First-principles data

Within r2SCAN, Ti replacing Si at a (110) twin boundary in NiSi (MnP-type) (areal solute density 1.47 atoms/nm²) is found to have a shortest Ti-Ni distance of 2.42 Å, a shortest Ti-Si distance of 2.49 Å, a Bader charge of the Ti solute of 1.42 e and an expansion normal to the boundary, relative to the clean one of 0.03 Å. Within r2SCAN, the Σ5 (310)[001] symmetric tilt GB in CsCl-type NiAl with Ti on Ni sites (areal solute density 1.29 atoms/nm²) is found to have a shortest Ti-Ni distance of 2.65 Å, a shortest Ti-Al distance of 2.65 Å and an expansion normal to the boundary, relative to the clean one of 0.11 Å.